Simulation summary

With r2SCAN+U, we obtain for BiCu31O48 (No. 146) (remark: the magnetic order is undecided) a net moment of 0.00 μB/atom.

With DFT-r2SCAN, we obtain for α-Mn-type Hf5Re24 a net moment of 0.00 μB/atom.

With r2SCAN+rVV10, we obtain for Li2Ca6Mg3ZrS12 (C2/m) a net moment of 0.00 μB/atom.

Calculations on Co5Pt4 (I4/mmm) with DFT-r2SCAN yield a net moment of 1.28 μB/atom.

With r2SCAN+rVV10, we obtain for RaAg2GeS4 (No. 23) a net moment of 0.00 μB/atom.

Calculations on La4PtCu2Si3HCl (No. 160) with DFT-r2SCAN yield a net moment of 0.00 μB/atom.

Calculations on KHf5Ta3Sb4S24 (No. 149) with DFT-r2SCAN yield a net moment of 0.00 μB/atom.

Calculations on K2CuAl13Te20 (No. 1) with r2SCAN+rVV10 yield a net moment of 0.00 μB/atom.

With DFT-r2SCAN, we obtain for Ti3VC3N (No. 160) a net moment of 0.00 μB/atom.

With DFT-r2SCAN, we obtain for K3Cu2GeP3 (No. 63) a net moment of 0.00 μB/atom.

Calculations on BaSr2La2YTe6 (No. 166) with r2SCAN+rVV10 yield a net moment of 0.00 μB/atom.

Calculations on NaLa2AuO6 (No. 14) with HSEsol yield a net moment of 0.00 μB/atom.